First-principles data

With HSE06, we obtain for a Cu-for-B substitution in zinc-blende BP (space group No. 216) (remark: this method missed its lab check on levels) a ZPL of the conduction-band-to-defect transition (initial charge state 0) of 1.21 eV, a structural relaxation energy after a defect of charge 0 captures an electron of 0.13 eV, an avg. phonon energy (e⁻ capture at q = 0) of 80 meV, a lower-bound Huang-Rhys factor for capture of an electron by the defect with charge 0 of 1.7, a classical NMP barrier (e⁻ capture, initial charge state 0) of 2.18 eV and an emission peak energy for radiative electron capture in charge state 0 of 1.08 eV.

Calculations on substitutional F at the O site in low-density amorphous InGaZnO4 (ρ = 4.75 g/cm³) (first shell of the O site before the defect is introduced: Ga at 1.80 Å, Zn at 1.91 and 2.10 Å) with HSE06 (relaxed in HSE06) (remark: a learned potential made the glass; not checked against measurements; one site in one model) yield a reaction energy Er for occupying the vacant O site from ½F2 (charge state going from 0 to +1, electron chemical potential at the CBM, negative if downhill) of -3.82 eV and a reaction energy Er for occupying the vacant O site from ½F2 (charge state going from +2 to +1, electron chemical potential at the CBM, negative if downhill) of -5.92 eV.

With transition-state theory on HSE06-D3(BJ)//r2SCAN+rVV10 with a ωB97M-V cluster correction, we obtain for the etch step (*O)2SiF2 + CF2(g) → (*O)SiF2-CF2-*O (CF2 inserting into the Si-O back bond; once the site has reacted with 1 HF) on amorphous SiO2 with 4.1 OH per nm² (at a site with one Si that starts bonded to F at 1.57, F at 1.58, O at 1.59 and O at 1.61 Å, whose 1.61 Å bond breaks, 1.45 nm² cell) (remark: r2SCAN+rVV10 missed its lab check on barriers; one patch of a glass that a learned potential made; one site of one small amorphous model; the surface is metastable, as it has a lower form) a log10 of the reaction rate per free site in s⁻¹ from the gas phase at 1 Torr and 25 °C of -9.0, a log10 of the reaction rate per free site in s⁻¹ from the gas phase at 1 Torr and 250 °C of -4.8, a log10 of the reaction rate per free site in s⁻¹ from the gas phase at 1 Torr and 600 °C of -2.4, a common logarithm of the rate coefficient in s⁻¹ for crossing the barrier from the adsorbed state at 25 °C of -3.2, a common logarithm of the rate coefficient in s⁻¹ for crossing the barrier from the adsorbed state at 250 °C of 3.0 and a common logarithm of the rate coefficient in s⁻¹ for crossing the barrier from the adsorbed state at 600 °C of 6.3.

With r2SCAN, we obtain for the Σ39 (752)[-111] symmetric tilt grain boundary in CsCl-type RhAl a shortest Al-Al contact of 2.67 angstrom, a minimum Al-Rh distance of 2.37 angstrom and a shortest Rh-Rh contact of 2.74 angstrom.

With LDA, we obtain for the SeMoS/SMoSe bilayer of Janus MoSSe in the AbA BcB configuration (stacking listed bottom to top, anions in uppercase, under an out-of-plane electric field D/ε0, positive pointing up, fixed atomic positions, step = top minus bottom vacuum potential, excluding the drop of the applied field itself) (remark: not checked against measurements) a potential step under an external out-of-plane electric field of 2 V/nm of 2065.7 mV.

With r2SCAN + T-matrix and Boltzmann transport, we obtain for B on Al's site in AlSb (space group F-43m) (neutral, 1e20 defects/cm³) (remark: this method missed its lab check) a ⟨τph-def⁻¹⟩ at 0.5 THz (IFC perturbation only) of 0.019 ns⁻¹, a ⟨τph-def⁻¹⟩ at 1 THz (IFC perturbation only) of 0.41 ns⁻¹, a ⟨τph-def⁻¹⟩ at 1.5 THz (IFC perturbation only) of 5.4 ns⁻¹, a ⟨τph-def⁻¹⟩ at 2 THz (IFC perturbation only) of 30 ns⁻¹ and a ⟨τph-def⁻¹⟩ at 3 THz (IFC perturbation only) of 83 ns⁻¹.

Calculations on an O atom (bonded to 3 In and 1 Zn at 2.07 to 2.24 Å) in amorphous In-Zn oxide (In:Zn = 2:1) (defect-free, quenched sample 1) with r2SCAN (remark: such values missed their lab check; a learned potential made the glass) yield a C_Q(¹⁷O) of -1.42 MHz and an EFG asymmetry parameter η of 0.36.

Calculations on CN-precovered Rh(111) (2.0 CN per nm²) with adsorbed CCHC (slab area 1.01 × 10⁻¹⁴ cm² per cell) with rev-vdW-DF2 (remark: this method missed its lab check on clean surfaces) yield a ΔE_form (ref. CH4(g) and H2(g)) of 3.95 eV and an adsorption energy difference from the bare surface (positive if weaker) of 0.09 eV.

Calculations on an ordered monolayer of the phosphonic acid C4H11O3P (R-PO(OH)2 → RPO3* + H2, R = butyl) on adsorbate-free Mo(110) surface (coverage 4.77 molecules nm⁻², 1 per surface cell) with r2SCAN+rVV10 on rev-vdW-DF2 geometries (remark: not checked against measurements) yield an energy change per molecule on reaction of the gas with the uncoated surface (negative if energy is released) of -3.61 eV and a WF of the uncoated surface of 4.76 eV.

With r2SCAN+rVV10, we obtain for the reaction Cu(C2H5)* + Cl* + C2H6(g) → Cu(C2H5)2* + HCl(g) at a top Cu atom (originally bonded to 4 Cl) on (001) CuCl2 (periodic surface cell, 1.67 nm² in area) (remark: not checked against measurements; a lower magnetic state may exist; a state may be metastable; an electron also moves, which the equation doesn't show; its electronic state is in doubt) a ligand uptake energy (negative = exothermic) of 1.54 eV.

With HSE06, we obtain for wurtzite-type AlN with In substituting 16.7% of the cations in c-axis-oriented columns (supercell of Al40In8N48, σij = 0 for all components) (remark: not checked against measurements) an a lattice parameter of 3.174 angstrom and a cell length c of 5.087 angstrom.

With scalar-relativistic PBE0, we obtain for a free pair of neutral titanium and manganese atoms (lowest electronic state found, relative to the separated-atom limit) (remark: not checked against measurements) an interaction energy at a separation of 1.8 Å of -0.218 eV.

Calculations on a Zn atom (bonded to 3 O; to 5 O without the defect; 3.47 Å from the defect) at interstitial H (charge -1; as a hydroxyl; nearest metals Zn at 2.4 Å, Zn at 2.5 Å, In at 2.6 Å, In at 2.6 Å and In at 3.1 Å) in amorphous In-Ga-Zn-O (In:Ga:Zn = 5:1:6) with r2SCAN (remark: such values missed their lab check; a learned potential made the glass; it may ionize in a larger cell; metals trap two of the electrons, and in HSE06 such forms are almost never as stable as charge +1; includes a lasting rearrangement of the glass) yield a ⁶⁷Zn C_Q of 51.0 MHz and an EFG asymmetry parameter η of 0.46.

Calculations on a supported Mn_2 cluster on a single layer of MoS2 (adsorbed without reacting with the surface) with HSE06+D3(BJ)//r2SCAN+rVV10 (remark: the same calculation in r2SCAN+rVV10 missed its lab check; rests on an intact structure that is metastable against reacting with the surface) yield an energy of the heaped or upright form less the flat-lying form of 0.74 eV.

Calculations on interstitial H in a stack of orthorhombic Hf0.5Zr0.5O2 between TiN(111) electrodes with 5.6 more O per nm² (N = 6.3×10¹³ cm⁻², 2.2 Å from the electrode's outermost plane at interface 2) with PBEsol (remark: one site in one model; the oxide holds a little charge at the Fermi level; only its sign was checked against measurements) yield a ΔΦB,n (> 0 when the effective work function increases) of 0.08 eV.

With PBEsol, we obtain for a Co_Si center in orthorhombic TiSi2 (space group Fddd) (a < b < c axis setting) (remark: not checked against measurements; it's magnetic in only some functionals) a formation energy above that of the most favorable Co site, at the Ti-rich extreme where the formation energy of a native defect falls to zero of 0.00 eV, a formation energy above that of the most favorable Co site, at the Si-rich extreme where the formation energy of a native defect falls to zero of 4.22 eV and a formation energy relative to the most stable Co site, at the midpoint of the chemical potential range of 1.58 eV.

With LAK + Boltzmann transport with a constant relaxation time, we obtain for cubic LuPb3 (space group Pm-3m) (structure optimized with r2SCAN) (remark: the same calculation in r2SCAN missed its lab check on Hall coefficients for a constant mean free path) an ordinary Hall effect (OHE) coefficient at 295 K (weak field, negative for electrons) of 0.935 ×10⁻¹⁰ m³/C.

Calculations on a K_C center in beta-SiC (charge state +3, free-carrier scattering neglected, defect concentration 1 × 10²⁰ cm⁻³) with HSE06 (partly with r2SCAN force constants) + T-matrix and Boltzmann transport (remark: the same calculation in r2SCAN missed its lab check on dopants that give free carriers; the defect's scattering is probably a little low; may not be converged in the phonon mesh; from a small supercell, whose images affect the defect strongly) yield a phononic thermal conductivity kph at 200 K of 274 W/mK, a phononic thermal conductivity kph at 400 K of 170 W/mK and a phononic thermal conductivity kph at 600 K of 126 W/mK.

Calculations on the reaction Si-H* + SiCl4 → Si-SiCl3* + HCl on H-passivated Si(110) with a single H bonded to every outermost Si atom (1.25 nm² of surface per supercell) with ωB97M-V//r2SCAN+rVV10 (remark: not checked against measurements) yield a ΔE_rxn (separated reactants → adsorbed products) of 0.50 eV, a reaction energy including product desorption, relative to the separated reactants of 0.73 eV and a desorption energy of the gaseous by-product of 0.22 eV.

With r2SCAN, we obtain for an In atom (bonded to 5 O; to 6 O without the defect; 2.64 Å from the defect) at an O vacancy (charge +2; the missing O was bonded to 3 In; nearest metals In at 2.6 Å, In at 2.6 Å, In at 2.7 Å, In at 3.1 Å and In at 3.5 Å) in amorphous In-Ga-Zn-O (In:Ga:Zn = 3:1:1) (remark: such values missed their lab check, which had only other elements; a learned potential made the glass) a ¹¹⁵In NQCC (C_Q) of -239 MHz and an EFG asymmetry parameter η of 0.86.

Calculations on the gas-phase reaction Ti(NEtMe)4 → Ti(NHMe)(NEtMe)3 + C2H4 with transition-state theory on ωB97M-V//PBE0-D3(BJ) (remark: not checked against measurements) yield a lg(k∞/s⁻¹) at T = 200 °C of -17.4, a lg(k∞/s⁻¹) at T = 300 °C of -12.1 and a lg(k∞/s⁻¹) at T = 400 °C of -8.3.

With ωB97X-D3(BJ), we obtain for gaseous SiMe(OEt)⁻ (doublet, anion of: ethoxo(methyl)silicon) (remark: more diffuse functions might bind the anion more; the ion is at best metastable) a Si Hirshfeld charge of -0.34 e, a Hirshfeld (stockholder) charge of the coordinated methyl group of -0.29 e, a partial charge of the coordinated ethoxy group in the Hirshfeld scheme of -0.38 e, an integrated spin density on the Si atom (Hirshfeld partitioning) of 0.79, a CH3 spin population (Hirshfeld) of 0.10 and a spin population on the ethoxido ligand from Hirshfeld analysis of 0.11.

Calculations on AlAs (space group F-43m) (in tension along [111], other stresses relaxed) with PBEsol yield a true stress in tension at 15% strain of 14.1 GPa, a true stress in tension at 17.5% strain of 14.5 GPa, a true stress in tension at 20% strain of 14.3 GPa and a true stress in tension at 22.5% strain of 13.2 GPa.

Calculations on the gas-phase dissociation MoCpH(CO)2⁺ → MoCpH(CO) + CO⁺ with ωB97M-V//ωB97X-D3(BJ) (remark: not checked against measurements) yield a D(0 K) of 9.08 eV.